{"formula": "Tl2ReCl2Br4", "sg": "No. 12", "xc": "HSE06", "remark": "not the ground state", "calculated band gap [eV]": 2.3}
{"formula": "KNa7O4", "sg": "No. 156", "xc": "B3PW91", "energy of mixing from Na2O and K2O in the P-3m1 structure [meV/atom]": -1.552}